| formula | symmetry | case | method | remark | result |
|---|---|---|---|---|---|
| 4H-silicon carbide | - | complex of a nitrogen atom occupying a carbon lattice site and oxygen at an interstitial site (N(C)–O(i)), 4H polytype, charge +1, Cs symmetry, local vibrational mode: the highest of 2, an asymmetric C-O-Si stretch | r²SCAN | - | isotopic shift in harmonic frequency when the defect's ¹⁶O is replaced by ¹⁸O -47.7 cm⁻¹; ¹²C→¹³C isotope shift of the harmonic frequency for one C atom 1.42 Å from the defect's O -10.6 cm⁻¹ |
| α-quartz SiO2 | P3221 | interstitial H next to interstitial H, charge 0, C2 symmetry, local vibrational mode: the only one, mainly a stretch of H-H | r²SCAN | - | harmonic isotopic wavenumber shift for H → D substitution at both H sites of the defect -1320.8 cm⁻¹; harmonic H/D frequency ratio with both H atoms of the defect replaced by D 1.414 |
| monoclinic hafnia | - | complex of a carbon atom occupying an oxygen lattice site and a tin atom occupying a hafnium lattice site (C(O)–Sn(Hf)), charge +4, at a 3-fold site of O, C1 symmetry, local vibrational mode: the 2nd highest of 3 | r²SCAN | its lab check passed, but had no case like this | ¹²C→¹³C isotope shift of the harmonic frequency for the defect's C atom -38.0 cm⁻¹ |
| diamond cubic Si | Fd-3m | N on Si's site next to interstitial C, charge -1, C1 symmetry, local vibrational mode: the 2nd highest of 5 | r²SCAN | - | ν_harm(¹⁵N) − ν_harm(¹⁴N) for isotopic substitution of the defect N -16.8 cm⁻¹; ¹²C→¹³C isotope shift of the harmonic frequency for the defect's C atom -1.1 cm⁻¹ |
| beta-silicon nitride | - | complex of a carbon atom occupying a silicon lattice site and a carbon atom occupying a silicon lattice site (C(Si)–C(Si)), charge +1, Cs symmetry, local vibrational mode: the 5th highest of 5, mainly a stretch of N-C, in a phonon gap | r²SCAN | its lab check passed, but had no case like this; may lie within the host's longitudinal optical band | ¹²C→¹³C isotope shift of the harmonic frequency with both defect C atoms substituted -6.4 cm⁻¹ |